Task: estimate the r2SCAN+rVV10 result for the B$_{\mathrm{Si}}$ defect in trigonal titanium orthosilicate (TiSiO$_4$) (space group P321, No. 150) (1 out of 6).
Answer: M$_{tot}$ per cell 1 μ_B and maximum atom-resolved spin moment 0.251 μ_B